Calculated properties

Within DFT (r2SCAN), Sc6Si2C (space group Fm-3m) is found to have a ΔE_f of -0.60 eV per atom.
Cu2CoGeO5 (space group C2/m) was studied in DFT (PBEsol) (remark: doubtful), where its ΔE_f equals -0.93 eV per atom.
Within OFR2, W2Pt6CuAg3 (space group I4mm) (remark: doubtful: it includes the strain energy of another functional's geometry) is found to have a ΔE_f of -0.13 eV per atom.
Within r²SCAN-L, V2AlN (space group R-3m) (remark: doubtful: it includes the strain energy of another functional's geometry) is found to have a ΔE_f of -0.78 eV per atom.
HfTaW2Si2 (space group Fmm2) was studied in OFR2 (remark: doubtful: it includes the strain energy of another functional's geometry), where its ΔE_f equals -0.36 eV per atom.
Zr4RuPt3Ge4 (space group Pm) was studied in DFT (PBEsol), where its ΔE_f equals -0.99 eV per atom.
Within hybrid DFT (HSE06), RuFeRhGa (space group F-43m) (remark: doubtful: it includes the strain energy of another functional's geometry) is found to have a ΔE_f of -0.62 eV per atom.
Within DFT-LDA, HfZr2TiS4O4 (space group C2) (remark: doubtful: it includes the strain energy of another functional's geometry) is found to have a ΔE_f of -2.39 eV per atom.